Compound & Symmetry & Functional & Energy of formation [eV/atom] \\
\hline
C16H15N3O6 & P1 & r2SCAN+rVV10 & -0.27 \\